First-principles data

Q: What does PBE0-D3(BJ) give for gaseous TaI4?
A: The Ta-I distance (centre to ligand) is 2.613 Å, the intrinsic atomic orbital charge on the central Ta is 0.71 e and the Bader charge on the central Ta is 1.71 e.